Computed values

Q: What does r2SCAN give for NaLaOTe (space group P4/nmm)?
A: The lowest optical phonon at the zone centre (negative if imaginary) is 56.36 cm⁻¹, the mean electronic relative permittivity is 5.465, the long-wavelength refractive index (mean over directions) is 2.338 and the birefringence (extraordinary less ordinary index) is -0.098.

Task: estimate the PET-MAD-S 1.6+D3(BJ) (machine-learned potential) result for RbKPb2S3 (space group Cm).
Answer: energy of formation -1.0 eV per atom

Q: What does HSE06 give for Sn5S3Te2 (space group C2/m) (with the lattice vectors of Pb5S3Te2)?
A: The theoretical smallest direct gap is 0.383 eV.

Q: What does r²SCAN+D4 give for SiP (space group C2/m) (uniaxially strained by +1.5% along [010])?
A: The energy relative to the unstrained cell is 2.274 meV/atom and the uniaxial stress, positive in tension is 2.328 GPa.

Task: estimate the HSE06 result for Hf2GaSb3 (space group P-4m2) (on the lattice of Hf2SnSb3).
Answer: density of states within about 0.2 eV of the Fermi level 0.347 states/eV per atom

Task: estimate the HSE06 result for Al2Ga2SbAs3 (space group Pmm2) (-0.75% biaxial strain in the (001) plane).
Answer: volume 24 Å³ per atom

Q: What does PBEsol give for PdPtNi2 (space group P4/mmm) (remark: without LO-TO splitting)?
A: The top optical phonon is 254 cm⁻¹.

Task: estimate the r2SCAN result for AuCsF6 (space group R-3m).
Answer: lattice constant c 7.977 Å, density 4.963 g/cm³ and mean distance to the nearest neighbour 2.059 Å

Q: What does rVV10 give for Sc2SiGeSe6 (space group R3) (biaxial ε∥ = -1.5%, (0001) plane)?
A: The energy relative to the unstrained cell is 3.993 meV/atom and the mean in-plane stress, positive in tension is -1.726 GPa.

Q: What does HSE06 give for AlCuBe2Te4 (space group I-42m) (at 1.5 gigapascals)?
A: The lowest optical phonon at the zone centre (negative if imaginary) is 77.38 cm⁻¹.

Q: What does r2SCAN give for Ga3AlPt4Ge4 (space group P-43m) (uniaxially strained by +1% along [001])?
A: The lowest optical phonon at the zone centre (negative if imaginary) is 81.94 cm⁻¹.

Q: What does PBEsol give for Zn6Se5S (space group P31m)?
A: The hole mass (harmonic mean over directions) is 0.287 m_e, the shear modulus (Hill average) is 28.72 GPa, the Young's modulus (Hill average) is 75.33 GPa, the highest zone-centre vibration of the computed cell is 302.0 cm⁻¹, the energy of mixing from ZnS and ZnSe in the P63mc structure is 3.152 meV/atom and the Poisson's ratio (Hill average) is 0.312.

Task: estimate the MACE-MPA-0 (machine-learned potential) result for TiIr (space group Cmmm) (+0.75% biaxial strain in the (001) plane).
Answer: energy relative to the unstrained cell 2.042 meV/atom and mean in-plane stress, positive in tension 2.921 GPa

Q: What does LDA give for Al2TeSe4 (space group I4/m)?
A: The energy of formation is -0.6 eV per atom.

Task: estimate the PET-OMat-S (machine-learned potential) result for GaTi6Si (space group P-6m2).
Answer: energy of formation -0.4 eV per atom

Task: estimate the r2SCAN result for Sr6SnPbNF (space group F-43m).
Answer: volume 29 Å³ per atom